Calculated properties

| formula | space group | functional | remark | formation energy [eV/atom] |
|---|---|---|---|---|
| K4H2ClBr | P2/m | PBEsol | - | -1.05 |
| In3P2As | C2/m | PET-OMAD-S (machine-learned potential) | - | -0.09 |
| WTaCu2 | P-6m2 | PBEsol | - | 0.35 |
| PtIrNi2Si2 | P3m1 | SCAN | - | -0.55 |
| CsCuTe | P63/mmc | PET-OMat-S+D3(BJ) (machine-learned potential) | - | -0.51 |
| PbNb2GaSb2 | P-4m2 | HSE06 | - | -0.19 |
| Fe3Al2Sn | P-3m1 | r²SCAN | doubtful | 0.11 |
| PdAu2In | P4/mmm | HSE06 | doubtful: it includes the strain energy of another functional's geometry | -0.37 |
| VW2 | C2/m | r2SCAN+rVV10 | - | -0.10 |
| Ca2Ni3As | R-3m | TM | - | -0.36 |
| TaMo3Ni2 | Fmm2 | HSE06 | - | 0.10 |
| Mo3C | Immm | r2SCAN+rVV10 | - | 0.01 |
| AgSr2Br5 | C2/c | PET-OMat-S (machine-learned potential) | - | -1.82 |
| CsNaS | P-6m2 | PBEsol | - | -1.03 |
| ordered AlP0.6As0.4 | Cm | revTPSS | doubtful: it includes the strain energy of another functional's geometry | -0.53 |
| HfZrMoTe6 | P3m1 | r²SCAN | doubtful: it includes the strain energy of another functional's geometry | -0.67 |
| Ta3AuZn2 | P4/mmm | r²SCAN | - | -0.05 |
| W2Ag | Fmmm | LDA | - | 0.40 |
| Ti2TaSn | Ama2 | r2SCAN+SOC | - | -0.23 |
| YAuSi | P-6m2 | SevenNet-l3i5 (machine-learned potential) | - | -0.81 |
| Cu4SiGeSe6 | Cm | PBEsol | - | -0.25 |
| InGaBSb3 | Cm | r²SCAN | - | 0.07 |
| InGa3Sb4Se4 | Cm | r2SCAN+D3(BJ) | - | -0.42 |
| Cs2ScBiTe4 | P2/m | AM05 | - | -0.91 |
| Cd3HgZn2Se6 | P3m1 | PET-OMat-S (machine-learned potential) | - | -0.56 |
| V3S2 | I4/mmm | r2SCAN+D3(BJ)-ATM | - | -0.89 |
| MgCdHgZnTe4 | Pm | r2SCAN+D3(BJ) | - | -0.55 |
| LiInSn2O6 | R3 | SevenNet-0+D3(BJ) (machine-learned potential) | - | -1.81 |
| Na2Li2Zn2Se3S | Cm | HSE06 | - | -1.14 |
| Ba2Al2Se5 | P-3m1 | r2SCAN+D3(BJ) | - | -1.47 |
| W2VB4 | Immm | PET-OMAD-S (machine-learned potential) | - | -0.57 |
| BaSrCu2Ga2 | P-3m1 | PBEsol | - | -0.22 |